DFT results

compound & case & functional & remark & ΔIP vs. bare film (bulk VBM reference, mean of both surfaces) [eV] \\
\hline
m-Hf₀.₅Zr₀.₅O₂ (101) slab in vacuum (P21/c, 8 cation layers) & interleaved Hf and Zr planes, top and bottom surfaces each with 3 H₂O adsorbed per 41 Å² cell & one-shot HSE06 on r2SCAN+rVV10 orbitals and geometries & not checked against measurements; sensitive to the arrangement of H & -0.13 \\
isolated slab with 8 metal-atom layers built from bulk ferroelectric Pca21 HfO₂ in the (101) orientation & c-axis polarization, per 36 Å² cell: 2 extra OH⁻ on the positive side, 2 extra H⁺ on the negative side & r2SCAN+rVV10 & not checked against measurements; the bare film is only metastable; sensitive to the arrangement of H & -1.39 \\
a free-standing (101) film of 8 cation layers cut from polar orthorhombic (Pca21) ZrO2 & polar axis c, with 2 H2O taken up on each face and 1 × (H⁺ taken off on the positive face and H⁺ added on the negative face) per 37 Å² cell & r2SCAN+rVV10 & not checked against measurements; the bare film is only metastable; sensitive to the arrangement of H & -0.61 \\
isolated slab of 6 cation layers cleaved from bulk rutile GeO₂ (P42/mnm) along the (101) plane & 2×1 supercell, 2 NH₃ adsorbed on each surface per 46 Å² cell & one-shot HSE06 on r2SCAN+rVV10 orbitals and geometries & not checked against measurements; sensitive to the arrangement of H & -1.94 \\
6-cation-layer (101̄1) free-standing slab of La₂O₃ in the hexagonal P-3m1 phase & indices based on a 3.9 × 3.9 × 6.1 Å unit cell, 2×1 supercell, coverage of 3 H₂O per 55 Å² on each side & one-shot HSE06 on r2SCAN+rVV10 orbitals and geometries & not checked against measurements; sensitive to the arrangement of H & 3.01 \\